According to MACE-MPA-0 (machine-learned potential), ordered In₁.₅Ga₀.₅S₃ (R3) (+1.5% biaxial strain in the (0001) plane) has an E(ε) − E(0) of 4.464 meV atom⁻¹ and a half-trace of the in-plane stress tensor (compression negative) of 2.163 GPa. According to PET-OMat-S (machine-learned potential), Li₂ZrMoO₆ (R3) (+1.5% shear strain between [11-20] and [0001]) has an E(ε) − E(0) of 0.390 meV atom⁻¹ and a stress in shear of 0.812 GPa. According to CHGNet 0.3.0 (machine-learned potential), Zr₃Mn₈Si (P3m1) (-1.2% uniaxial strain along [0001]) has an E(ε) − E(0) of 0.699 meV atom⁻¹ and a uniaxial normal stress (compression negative) of -1.406 GPa. According to PET-OMat-S (machine-learned potential), rhombohedral Bi (R-3m) (-0.5% biaxial strain in the (0001) plane) has an E(ε) − E(0) of 0.354 meV atom⁻¹ and a half-trace of the in-plane stress tensor (compression negative) of -0.309 GPa. At the PET-OMAD-S (machine-learned potential) level, Ga₅AlN₆ (Cm) (-1.2% biaxial strain in the (001) plane) shows an E(ε) − E(0) of 4.281 meV atom⁻¹ and a half-trace of the in-plane stress tensor (compression negative) of -5.176 GPa. According to PET-OMAD-S (machine-learned potential), PdSe₂ (palladium diselenide) (Pa3̄) (-0.75% biaxial strain in the (110) plane) has an E(ε) − E(0) of 0.566 meV atom⁻¹ and a half-trace of the in-plane stress tensor (compression negative) of -0.629 GPa. According to DFT-PBE, Sn₂GeSiO₈ (Cmm2) (-1.5% biaxial strain in the (010) plane) has an E(ε) − E(0) of 8.471 meV atom⁻¹ and a half-trace of the in-plane stress tensor (compression negative) of -8.791 GPa. At the DFT (r2SCAN) level, Al₃PAsSb (P3m1) (-3% biaxial strain in the (0001) plane) shows an E(ε) − E(0) of 22.58 meV atom⁻¹ and a half-trace of the in-plane stress tensor (compression negative) of -5.212 GPa. According to PET-OMAD-S (machine-learned potential), SnSi₅Ge₆ (Cm) (+2.4% uniaxial strain along [100]) has an E(ε) − E(0) of 4.395 meV atom⁻¹ and a uniaxial normal stress (compression negative) of 2.679 GPa. At the DFT (LDA) level, Ga₇N₂P₅ (R3m) (+1% biaxial strain in the (0001) plane) shows an E(ε) − E(0) of 2.229 meV atom⁻¹ and a half-trace of the in-plane stress tensor (compression negative) of 2.024 GPa. At the PET-MAD-S 1.6+D3(BJ) (machine-learned potential) level, Ba₃ZrTi₂O₉ (Amm2) (+1% biaxial strain in the (100) plane) shows an E(ε) − E(0) of 1.785 meV atom⁻¹ and a half-trace of the in-plane stress tensor (compression negative) of 2.001 GPa. At the MACE-MPA-0 (machine-learned potential) level, GaAl₂InO₆ (Cm) (-1% biaxial strain in the (001) plane) shows an E(ε) − E(0) of 1.453 meV atom⁻¹ and a half-trace of the in-plane stress tensor (compression negative) of -2.070 GPa.